Calculated properties

With DFT (LDA), we obtain for a neutral Al vacancy in Ga2AlP3 (space group Cc) (48-atom cell, from the pure elements) (remark: doubtful: it includes the strain energy of another functional's geometry) a ΔEf of 5.08 eV.
With PBEsol+D3(BJ), we obtain for Cd2Zn2Te3S (space group Cm) (remark: doubtful: it includes the strain energy of another functional's geometry) a ΔH_mix relative to CdZnTe2 (P3m1) and CdZnS2 (P3m1) of 32.09 meV atom⁻¹.
With HSE12s, we obtain for neutral Rh(Ta) in TaRhCu2 (space group I-4m2) (calculated in a cell of 36 atoms) a near-Fermi-level density of states (DOS, window half-width ≈ 0.4 eV) of 0.348 states/eV per atom.
With DFT (r2SCAN), we obtain for neutral V(Ni) in Ru3CoNi2Al6 (space group I4/mmm) (24-atom supercell, referenced to the pure elements) a ΔEf of 1.85 eV.
Calculations on Br(S) (next to 3 Pb and 2 Sn) in Pb3SnS4 (space group Amm2) (1-in-12 replacement) with hybrid DFT (HSE06) (remark: doubtful: it includes the strain energy of another functional's geometry) yield a substitution energy E_sub of 0.27 eV.
With DFT (r2SCAN), we obtain for ordered InP0.5Sb0.5 (space group P2_1/m) a near-Fermi-level density of states (DOS, window half-width ≈ 0.2 eV) of 0.371 states/eV per atom.
Calculations on Sr4IrS6 (space group R-3c) with DFT (r2SCAN) yield a crystal density of 4.630 g/cm3, an average nearest-neighbor distance ⟨dNN⟩ of 2.638 Å, a lattice parameter along the a axis of 11.39 Å, a unit cell dimension c of 14.09 Å and an average distance from Sr to its 6 nearest neighbors of 3.031 Å.
With DFT (LDA), we obtain for Ni substituting for Ag in NaAg3S2 (space group Fd-3m) (1 in 12) a calculated gap between the highest occupied and lowest unoccupied levels of 0.000 eV.
Calculations on neutral Al(In) (site 1 of 3) in In3Ga4AlAs8 (space group Amm2) (32-atom supercell, referenced to the pure elements) with MACE-MPA-0 (machine-learned potential) yield a ΔEf of -0.53 eV.
With hybrid DFT (HSE06), we obtain for Ga(In) in Mg2AgInTe4 (space group I-42m) (1-in-4 replacement) (remark: doubtful: it includes the strain energy of another functional's geometry) a substitution energy E_sub of 0.12 eV.
With DFT-PBEsol, we obtain for DyCoIn5 (space group P4/mmm) a lattice parameter along the a axis of 4.504 Å and a unit cell dimension c of 7.391 Å.
With SevenNet-0 (machine-learned potential), we obtain for Pt(Ru) in TaRuRh2 (space group P4/mmm) (1-in-8 replacement) a substitution energy E_sub of -0.99 eV.
Calculations on a 2D sheet of CoAsO4 (space group C2/m) (2L) with HSE06+D3 (remark: doubtful) yield a direction-averaged hole mass mh (harmonic mean) of 2.343 m_0.
With DD-PBE0, we obtain for Au substituting for Mg (site 1 of 2) in clinopyroxene MgGeO3 (space group C2/c) (1 in 8) a calculated gap between the highest occupied and lowest unoccupied levels of 3.383 eV, a total magnetization of the cell of 1 Bohr magnetons and a maximum spin magnetic moment on a single atom of 0.622 Bohr magnetons.
With optB88-vdW, we obtain for Cd(Ga) (4-fold site) in Sr2ZnGa3Al4 (space group P-4m2) (1-in-12 replacement) (remark: doubtful: it includes the strain energy of another functional's geometry) a substitution energy E_sub of 0.46 eV.
Calculations on a (100) slab of FrAuSe (space group Cmcm) (thickness t = 3.6 Å) with DFT-PBEsol yield an ionization potential (IP) of 3.88 eV.